DFT results

formula & system & functional & remark & result \\
\hline
alpha-cristobalite SiO$_{2}$ (101) surface, single silanol coverage 4.9 /nm² & reaction O-H* + FeCp2 → O-Fe(C5H5)* + CpH (first ligand exchange), cell cross-section 1.63 nm² parallel to the surface & transition-state theory on ωB97M-V//r2SCAN+rVV10 & r2SCAN+rVV10 missed its lab check on barriers; a higher saddle may lie on the way; a spin crossing wasn't calculated; a structure isn't fully relaxed; its electronic state is in doubt; the path was followed in a higher electronic state & log10 k$_{ads}$→TS (k in s⁻¹) at 100 °C -13.0; log10 k$_{ads}$→TS (k in s⁻¹) at 200 °C -7.4; log10 k$_{ads}$→TS (k in s⁻¹) at 300 °C -3.8; log10 k$_{ads}$→TS (k in s⁻¹) at 400 °C -1.3 \\
otherwise clean GaAs(110) surface & reaction CH3* + H* → CH4(g) (recombinative desorption) at two bonded surface atoms (Al-CH3 and As-H), cell cross-section 1.35 nm² parallel to the surface & transition-state theory on r2SCAN+rVV10 & this method missed its lab check on barriers; a higher saddle may lie on the way & log10 k (k in s⁻¹) at 400 °C 2.6; log10 k (k in s⁻¹) at 550 °C 4.5; log10 k (k in s⁻¹) at 700 °C 5.8 \\
Si(110), with one H on each top Si atom & etch step (*Si)(*SiH)SiF2 + HF(g) + HF(g) → (*Si)SiF3 + *SiH2 + HF(g) (HF breaking the Si-Si chain bond, with a second HF as the proton's relay; once the site has reacted with 1 HF), 1.25 nm² cell & transition-state theory on RPBE//r2SCAN+rVV10 & r2SCAN+rVV10 missed its lab check on barriers; a lower path may exist; other bonds change too & log10 of the elementary-step rate constant in s⁻¹ from the adsorbed state at T = 25 °C -17.1 \\
InN (0001) surface, 2×2, In adatoms, otherwise adsorbate-free & reaction NH2N(CH3)2(g) → NH2* + N(CH3)2* (dissociative adsorption; NH2 goes to the In rest atom and N(CH3)2 to the In adatom) at an adatom and the nearest rest atom (bare In and bare In), cell cross-section 1.30 nm² parallel to the surface & transition-state theory on RPBE//r2SCAN+rVV10 & r2SCAN+rVV10 missed its lab check on barriers; its electronic state is in doubt; the surface has already gained unpaired spins & log10 k$_{ads}$→TS (k in s⁻¹) at 400 °C 8.7; log10 k$_{ads}$→TS (k in s⁻¹) at 550 °C 9.6; log10 k$_{ads}$→TS (k in s⁻¹) at 700 °C 10.2 \\
β-Si$_{3}$N$_{4}$(0001) slab with 6.0 NH$_{2}$ and 6.0 NH surface sites per nm² & reaction N-H* + BEt3 → N-BEt2* + C2H6 (first ligand exchange), calculated in a cell of 1.50 square nanometers & transition-state theory on rev-vdW-DF2//r2SCAN+rVV10 & r2SCAN+rVV10 missed its lab check on barriers & log10 surface reaction rate constant (s⁻¹, from the adsorbed state, 100 °C) -5.3; log10 surface reaction rate constant (s⁻¹, from the adsorbed state, 200 °C) -1.4; log10 surface reaction rate constant (s⁻¹, from the adsorbed state, 300 °C) 1.2; log10 surface reaction rate constant (s⁻¹, from the adsorbed state, 400 °C) 3.0 \\
clean, dimer-reconstructed Si$_{0.5}$Ge$_{0.5}$(100) with buckled dimers in a p(2×2) cell & etch step (*Ge)2(*SiF)GeF → (*Ge)2GeF2 + *Si (F moving from its neighbour; once the site has reacted with 1 F2), computational cell spanning 1.22 nm² in the surface plane & transition-state theory on rev-vdW-DF2//r2SCAN+rVV10 & r2SCAN+rVV10 missed its lab check on barriers; one random arrangement of the alloy & log₁₀ k at 25 °C (barrier crossing, k in s⁻¹) -23.5; log₁₀ k at 250 °C (barrier crossing, k in s⁻¹) -7.7; log₁₀ k at 600 °C (barrier crossing, k in s⁻¹) 0.7 \\
otherwise hydrogen-terminated GaN(0001) 2×2 surface with nitrogen adatoms & reaction OH* + H* → H2O(g) (recombinative desorption) at an adatom and the nearest rest atom (N-H and Ga-OH), cell cross-section 1.05 nm² parallel to the surface & transition-state theory on rev-vdW-DF2//r2SCAN+rVV10 & r2SCAN+rVV10 missed its lab check on barriers; the products lie above the transition state; the saddle may be that of another motion & log10 k (k in s⁻¹) at 700 °C 0.3; log10 k (k in s⁻¹) at 900 °C 2.4; log10 k (k in s⁻¹) at 1100 °C 4.0 \\
otherwise H-covered Ge(001)-2×1 & reaction SiH2Cl* + H* → SiH2* + HCl(g) (elimination from an adsorbed fragment; the group's Cl leaves with the other site's H) at the two atoms of one dimer (Ge-SiH2Cl and Ge-H), 2.56 nm² cell & transition-state theory on r2SCAN+rVV10 & not checked against measurements; a lower path may exist & decadic logarithm of the kinetic constant in 1/s from the starting configuration of the reaction path at 300 °C -10.1; decadic logarithm of the kinetic constant in 1/s from the starting configuration of the reaction path at 400 °C -6.6; decadic logarithm of the kinetic constant in 1/s from the starting configuration of the reaction path at 500 °C -4.0 \\
amorphous InGaZnO$_{4}$ with a surface OH concentration of 6.9 per nm² & reaction O-H* + O-SiH2I* → (O)2SiH2* + HI (later ligand exchange; following O-H* + SiH2I2 → O-SiH2I* + HI; the grafted Si is bonded to one O of the surface), cell cross-section 1.16 nm² parallel to the surface & transition-state theory on rev-vdW-DF2//r2SCAN+rVV10 & r2SCAN+rVV10 missed its lab check on barriers; one patch of a glass that a learned potential made; the forward barrier counts from a state in which a bond has already changed; the saddle may be that of another motion; this method's largest rise lies between other states & log₁₀ of the first-order rate constant for crossing the barrier from an intermediate, in s⁻¹, at 100 °C 7.5; log₁₀ of the first-order rate constant for crossing the barrier from an intermediate, in s⁻¹, at 200 °C 8.7; log₁₀ of the first-order rate constant for crossing the barrier from an intermediate, in s⁻¹, at 300 °C 9.5; log₁₀ of the first-order rate constant for crossing the barrier from an intermediate, in s⁻¹, at 400 °C 10.0 \\
Ge(111)-H surface & reaction H* + H* → H2(g) (recombinative desorption) at two neighbouring top atoms (Ge-H and Sn-H), cell cross-section 1.25 nm² parallel to the surface & transition-state theory on HSE06-D3(BJ)//r2SCAN+rVV10 & r2SCAN+rVV10 missed its lab check on barriers & log10 k (k in s⁻¹) at 300 °C -0.3; log10 k (k in s⁻¹) at 400 °C 1.7; log10 k (k in s⁻¹) at 500 °C 3.2 \\
hydroxylated α-Al$_{2}$O$_{3}$(0001) (15.3 bridging OH nm⁻²) & reaction O-H* + SiHMe(OEt)2 → O-SiHMe(OEt)* + EtOH (first ligand exchange), calculated in a cell of 1.37 square nanometers & transition-state theory on rev-vdW-DF2//r2SCAN+rVV10 & r2SCAN+rVV10 missed its lab check on barriers; a higher saddle may lie on the way & log10 surface reaction rate constant (s⁻¹, from the adsorbed state, 100 °C) 1.1; log10 surface reaction rate constant (s⁻¹, from the adsorbed state, 200 °C) 3.4; log10 surface reaction rate constant (s⁻¹, from the adsorbed state, 300 °C) 4.9; log10 surface reaction rate constant (s⁻¹, from the adsorbed state, 400 °C) 5.9 \\
clean Si$_{0.5}$Ge$_{0.5}$(001)-(2×1) surface, pseudomorphically strained to Si (−2.0% strain) & reaction N (adatom) + Si (top layer) → N (top layer) + Si (adatom) (an adatom's exchange into the top layer), cell cross-section 2.36 nm² parallel to the surface & transition-state theory on HSE06-D3(BJ)//r2SCAN+rVV10 & not checked against measurements; a bare dimer is flat rather than buckled in some state; may be too high, as neighbouring dimers tilt alike at a saddle; one random arrangement of the alloy & log₁₀ of the first-order rate constant for crossing the barrier from an intermediate, in s⁻¹, at 400 °C 4.0; log₁₀ of the first-order rate constant for crossing the barrier from an intermediate, in s⁻¹, at 600 °C 6.1; log₁₀ of the first-order rate constant for crossing the barrier from an intermediate, in s⁻¹, at 800 °C 7.5; log₁₀ of the first-order rate constant for crossing the barrier from an intermediate, in s⁻¹, at 1000 °C 8.4 \\
hydroxylated (001) surface of anatase TiO$_{2}$, bearing 4.7 terminal OH groups per square nanometre & reaction O-H* + Si2Cl6 → O-Si(SiCl3)Cl2* + HCl (first ligand exchange; SiCl3 = trichlorosilyl), cell cross-section 1.28 nm² parallel to the surface & transition-state theory on ωB97M-V//r2SCAN+rVV10 & r2SCAN+rVV10 missed its lab check on barriers; other bonds change too; the saddle may be that of another motion & log₁₀ of the first-order rate constant for crossing the barrier from an intermediate, in s⁻¹, at 300 °C 8.6; log₁₀ of the first-order rate constant for crossing the barrier from an intermediate, in s⁻¹, at 400 °C 9.3 \\
Ta(110) with 7.3 F/nm² on the terrace & etch step *TaF2 + *F → TaF3(g) (the Ta is an adatom, and takes F from the terrace), simulation cell with a 1.23 nm² cross-section parallel to the surface & transition-state theory on RPBE//r2SCAN+rVV10 & not checked against measurements; the products lie above the transition state & log10 k for crossing the barrier at 25 °C (k in s⁻¹) -1.4; log10 k for crossing the barrier at 250 °C (k in s⁻¹) 4.9; log10 k for crossing the barrier at 600 °C (k in s⁻¹) 8.2 \\
otherwise adsorbate-free β2(2×4) InAs(001) & reaction CH3* + H* → CH4(g) (recombinative desorption) at a threefold atom at the trench's edge and the dimer atom that it bears (In-CH3 and As-H), cell cross-section 2.96 nm² parallel to the surface & transition-state theory on HSE06-D3(BJ)//r2SCAN+rVV10 & r2SCAN+rVV10 missed its lab check on barriers; a higher saddle may lie on the way & log10 k (k in s⁻¹) at 400 °C 0.6; log10 k (k in s⁻¹) at 550 °C 2.9; log10 k (k in s⁻¹) at 700 °C 4.5 \\
AlN(10$\bar{1}$0) with adsorbed OH (one per top Al) and H (one per top N) & reaction O-H* + WF6 → O-WF5* + HF (first ligand exchange), cell cross-section 0.93 nm² parallel to the surface & transition-state theory on HSE06-D3(BJ)//r2SCAN+rVV10 & r2SCAN+rVV10 missed its lab check on barriers; other bonds change too; the products lie above the transition state & log10 k$_{ads}$→TS (k in s⁻¹) at 100 °C 9.8; log10 k$_{ads}$→TS (k in s⁻¹) at 200 °C 10.5; log10 k$_{ads}$→TS (k in s⁻¹) at 300 °C 11.0; log10 k$_{ads}$→TS (k in s⁻¹) at 400 °C 11.4 \\
clean (100) surface of NiO & etch step CCl4(g) → CCl3 (on 2 Ni) + Cl (on 1 Ni), where the CCl3 is held only through its Cl, with no bond from its C to the surface (CCl4 breaking its C-Cl bond), simulation cell with a 1.38 nm² cross-section parallel to the surface & transition-state theory on rev-vdW-DF2//r2SCAN+rVV10 & not checked against measurements; a spin crossing wasn't calculated; its electronic state is in doubt; no Hubbard U & log10 k$_{ads}$→TS (s⁻¹) at 25 °C, adsorbed state as reactant 9.1; log10 k$_{ads}$→TS (s⁻¹) at 250 °C, adsorbed state as reactant 11.0; log10 k$_{ads}$→TS (s⁻¹) at 600 °C, adsorbed state as reactant 12.0 \\
diamond (111) face with all other surface sites capped by H atoms & reaction H2O(g) → OH* + H* (dissociative adsorption) at two neighbouring top atoms (bare C and bare C), cell cross-section 0.88 nm² parallel to the surface & transition-state theory on r2SCAN+rVV10 & this method missed its lab check on barriers; a spin crossing wasn't calculated; a structure isn't fully relaxed & log10 k$_{ads}$→TS (k in s⁻¹) at 700 °C 9.4 \\
pristine Rh(111) surface & reaction Cl* + AlMe2* → AlMe2Cl (ligand's removal by a reducing agent's fragment; following AlMe2Cl → AlMe2* + Cl*; the grafted Al is bonded to three Rh of the surface), cell cross-section 0.99 nm² parallel to the surface & transition-state theory on r2SCAN+rVV10 & not checked against measurements; r2SCAN+rVV10's magnetism here may be an artefact; the products lie above the transition state & log10 k (k in s⁻¹) at 100 °C 9.1; log10 k (k in s⁻¹) at 200 °C 9.8; log10 k (k in s⁻¹) at 300 °C 10.3; log10 k (k in s⁻¹) at 400 °C 10.6 \\
hydroxylated rutile SnO2(110), with 4.7 terminal OH and 4.7 bridging OH per nm² & reaction O-H* + Si2Cl6 → O-Si(SiCl3)Cl2* + HCl (first ligand exchange; SiCl3 = trichlorosilyl), 1.29 nm² cell & transition-state theory on r2SCAN+rVV10 & this method missed its lab check on barriers; a barrierless path may exist; sensitive to the slab's thickness & log10 k$_{ads}$→TS (k in s⁻¹) at 300 °C 8.3; log10 k$_{ads}$→TS (k in s⁻¹) at 400 °C 8.8 \\
+3.0% in-plane-strained GaAs(110) with no spectator adsorbates & reaction H* + H* → H2(g) (recombinative desorption) at two bonded surface atoms (Ga-H and As-H), cell cross-section 1.44 nm² parallel to the surface & transition-state theory on ωB97M-V//r2SCAN+rVV10 & r2SCAN+rVV10 missed its lab check on barriers; a higher saddle may lie on the way & log10 k (k in s⁻¹) at 400 °C 1.1; log10 k (k in s⁻¹) at 550 °C 3.3; log10 k (k in s⁻¹) at 700 °C 4.8 \\
amorphous Si2N2O with 1.7 NH2, 3.4 OH and 3.4 NH per nm² & reaction NH2* + MeOH → OMe* + NH3 (surface group's replacement), calculated in a cell of 1.18 square nanometers & transition-state theory on rev-vdW-DF2//r2SCAN+rVV10 & not checked against measurements; a more strongly bound state lies off this path; its edge-sharing tetrahedra may be unusually reactive; one patch of a glass that a learned potential made; the gas binds more strongly elsewhere, from where a barrier would be higher & log10 surface reaction rate constant (s⁻¹, from the adsorbed state, 100 °C) -0.8; log10 surface reaction rate constant (s⁻¹, from the adsorbed state, 200 °C) 2.0; log10 surface reaction rate constant (s⁻¹, from the adsorbed state, 300 °C) 3.8; log10 surface reaction rate constant (s⁻¹, from the adsorbed state, 400 °C) 5.0 \\